Computed values

Calculations on the reaction [C6H6N]* + HfCp(OMe)3 → OMe* + [C6H6N]Hf(C5H5)(OMe)2 (HfCp(OMe)3 = (cyclopentadienyl)trimethoxohafnium) at a full inhibitor layer of aniline (bound by aniline + OH* → C6H6N* + H2O; 4.2 per nm²), less one molecule per cell, on amorphous HfO2 with 6.7 OH per nm² (1.19 nm² cell, gas at 10 Pa) with transition-state theory on ωB97M-V//r²SCAN+rVV10 (remark: not checked against measurements; from a constrained structure, not a true saddle; one patch of a glass that a learned potential made; the products lie above the transition state; with estimated vibrations) yield a log k (base 10, k in s⁻¹) for the surface reaction from the adsorbed state at 250 °C of -2.7.
With transition-state theory on optB88-vdW//r²SCAN+rVV10, we obtain for the reaction Hf(NMe2)4 → Hf(NMe2)3* + NMe2* (Hf(NMe2)4 = tetrakis(dimethylamido)hafnium) at a full inhibitor layer of phenol (bound by phenol → C6H5O* + ½ H2; 2.5 per nm²) on bare ruthenium(0001) (surface cell area 1.57 nm², p = 10 Pa) (remark: not checked against measurements; from a constrained structure, not a true saddle; the inhibitors move aside, over an unknown barrier; with estimated vibrations) a log k (base 10, k in s⁻¹) for the surface reaction from the adsorbed state at 250 °C of -5.9.
With transition-state theory on rev-vdW-DF2//r²SCAN+rVV10, we obtain for the reaction [C4H9S]* + MoO2Cl2 → Cl* + [C4H9S]MoO2Cl* at a full inhibitor layer of butanethiol (bound by BuSH → C4H9S* + ½ H2; 5.9 per nm²), less one molecule per cell, on bare molybdenum(110) (surface cell area 1.54 nm², p = 10 Pa) (remark: not checked against measurements; from a constrained structure, not a true saddle; the adsorbed precursor is ionized, so this holds only at about one per cell; the top may be a constrained point on the way into the layer; the top of the way in, as none of the reaction's own was located; with estimated vibrations) a log k (base 10, k in s⁻¹) for the surface reaction from the adsorbed state at 400 °C of 5.9.
Calculations on the reaction O-H* + SiHCl3 → O-SiHCl2* + HCl on amorphous Al2O3 with 7.2 OH per nm² (1.11 nm² cell, gas at 10 Pa) with transition-state theory on HSE06-D3(BJ)//r²SCAN+rVV10 (remark: r2SCAN+rVV10 missed its lab check on sticking probabilities; a lower path may exist; an adduct forms first, over the path's highest saddle; includes a surface proton's move; one patch of a glass that a learned potential made; other bonds change too; the slab has a lower form) yield a log k (base 10, k in s⁻¹) for the surface reaction from the adsorbed state at 250 °C of 11.5.
Calculations on the reaction O-H* + RuCpEt(CO)2 → O-Ru(C5H5)(CO)2* + C2H6 (RuCpEt(CO)2 = dicarbonyl(cyclopentadienyl)(ethyl)ruthenium) at a full inhibitor layer of bis(dimethylamino)dimethylsilane (bound by SiMe2(NMe2)2 + H* → SiC4H12N* + C2H7N; 2.1 per nm²) on a-SiO2 with a surface OH coverage of 4.1 per nm² (surface cell area 1.45 nm², p = 10 Pa) with transition-state theory on optB88-vdW//r²SCAN+rVV10 (remark: not checked against measurements; a structure isn't fully relaxed; from a constrained structure, not a true saddle; one patch of a glass that a learned potential made; the slab has a lower form; with estimated vibrations) yield a log k (base 10, k in s⁻¹) for the surface reaction from the adsorbed state at 250 °C of -20.6.
Calculations on the reaction [C5H4N]* + Mo(CO)6 → [C5H4N]Mo(CO)5* + CO at a full inhibitor layer of pyridine (bound by pyridine → C5H4N* + ½ H2; 4.5 per nm²) on clean (100) surface of TiN (surface cell area 1.78 nm², p = 10 Pa) with transition-state theory on rev-vdW-DF2//r²SCAN+rVV10 (remark: not checked against measurements; from a constrained structure, not a true saddle; its electronic state is in doubt; with estimated vibrations) yield a log k (base 10, k in s⁻¹) for the surface reaction from the adsorbed state at 250 °C of -42.8.
Calculations on the reaction Hf(MeCp)2Me2 → C14H19Hf* + H* (by C-H scission; Hf(MeCp)2Me2 = dimethylbis(methylcyclopentadienyl)hafnium) at a full inhibitor layer of butanethiol (bound by BuSH → C4H9S* + ½ H2; 6.1 per nm²) on bare W(110) (1.48 nm² cell, gas at 10 Pa) with transition-state theory on rev-vdW-DF2//r²SCAN+rVV10 (remark: not checked against measurements; from a constrained structure, not a true saddle; the inhibitors move aside, over an unknown barrier; with estimated vibrations) yield a log k (base 10, k in s⁻¹) for the surface reaction from the adsorbed state at 250 °C of -55.5.
Calculations on the reaction Ru(EtCp)2 → C14H17Ru* + H* (by C-H scission; Ru(EtCp)2 = bis(ethylcyclopentadienyl)ruthenium) at a full inhibitor layer of pyridine (bound by pyridine → C5H4N* + H*; 2.0 per nm²) on a-MoO3 surface (4.1 OH nm⁻²) representing the native oxide of molybdenum (surface cell area 1.46 nm², p = 10 Pa) with transition-state theory on HSE06-D3(BJ)//r²SCAN+rVV10 (remark: not checked against measurements; a higher saddle may lie on the way; a structure isn't fully relaxed; from a constrained structure, not a true saddle; its electronic state is in doubt; one patch of a glass that a learned potential made; with estimated vibrations) yield a log k (base 10, k in s⁻¹) for the surface reaction from the adsorbed state at 250 °C of -20.3.